Calculated properties

Task: estimate the DFT-r2SCAN result for Sr4Mg3In (space group P4/mmm).
Answer: wavelength (dip in reflectance) 670 nm and reflectance (dip in reflectance) 55 %

Task: estimate the DFT-r2SCAN result for La$_8$RhAg$_2$ (space group #12).
Answer: unscreened plasma energy of free electrons 2.43 eV, least unscreened plasma energy over polarisations 2.11 eV, lowest plasmon 10.50 eV, plasmonic quality −ε1/ε2 at 633 nm 0.56, sunlight absorbed by an opaque piece 35 % and daylight through a 10 nm film 28 %

Q: What does DFT-r2SCAN give for Mg2TaAlB8 (space group P6/mmm)?
A: The mean interband ε2 from 800 to 2500 nm is 20.

Q: What does DFT-r2SCAN give for La6MgCo2 (space group C2/m)?
A: The unscreened plasma energy of free electrons is 2.50 eV, the least unscreened plasma energy over polarisations is 2.11 eV, the lowest plasmon is 10.78 eV, the plasmonic quality −ε1/ε2 at 633 nm is 0.15, the sunlight absorbed by an opaque piece is 38 % and the daylight through a 10 nm film is 21 %.

Q: What does DFT-r2SCAN give for Sr$_2$MgAg$_3$ (space group #8)?
A: The plasma frequency is 4.48 eV, the rms Fermi velocity is 6.52 ×10⁵ m/s, the resistivity times mean free path is 16.7 ×10⁻¹⁶ Ω m², the lowest plasma frequency is 3.84 eV, the highest plasma frequency is 5.16 eV and the resistivity times mean free path along best axis is 13.1 ×10⁻¹⁶ Ω m².

Q: What does DFT-r2SCAN give for TaCrB (space group #62)?
A: The quadrupole coupling size (Cr) is 11.5 MHz, the highest NQR line (Cr) is 5.93 MHz, the field gradient Vzz (B) is -0.16 ×10²¹ V/m², the field gradient's asymmetry (B) is 0.39, the quadrupole coupling size (B) is 0.157 MHz and the highest NQR line (B) is 0.080 MHz.

Task: estimate the DFT-r2SCAN result for Ba$_5$Sn$_2$As (space group #140).
Answer: mean Bader charge (Ba) 1.10 e, mean Bader charge (Sn) -1.68 e and mean Bader charge (As) -1.98 e

Q: What does DFT-r2SCAN give for Ta$_2$Nb$_3$W$_3$ (space group #71)?
A: The interband ε2 (0.5 eV) is 95, the interband ε2 (0.75 eV) is 38, the interband ε2 (1 eV) is 20, the interband ε2 (1.25 eV) is 21, the interband ε2 (1.5 eV) is 21 and the interband ε2 (2 eV) is 22.

Q: What does r2SCAN+rVV10 give for ordered TlIn$_{0.5}$Al$_{0.5}$Se$_2$ (space group #5)?
A: The electrons per atom (filled shells, Al 3p) is 1.7, the electrons per atom (filled shells, Se 4p) is 4.6 and the band centre from the valence band top (filled shells, Se 4p) is -2.21 eV.

Task: estimate the DFT-r2SCAN result for BaPdAuIn$_2$ (space group #129).
Answer: formation energy -0.68 eV/atom

Q: What does DFT-r2SCAN give for FeCoIr2Be2Si2 (space group P-4m2)?
A: The states at the Fermi level per eV per atom of its element (Fe 3d) is 0.29, the states at the Fermi level per eV per atom of its element (Co 3d) is 0.41, the states at the Fermi level per eV per atom of its element (Ir 5d) is 0.14 and the states at the Fermi level per eV per atom of its element (Si 3p) is 0.059.

Task: estimate the DFT-r2SCAN result for Ba$_4$Ca$_3$ (space group #139).
Answer: shear modulus 7.5 GPa, Young's modulus 18.5 GPa, Poisson ratio 0.23, density 2.80 g/cm³, hydrostatic bulk modulus 11.6 GPa and universal anisotropy index 1.2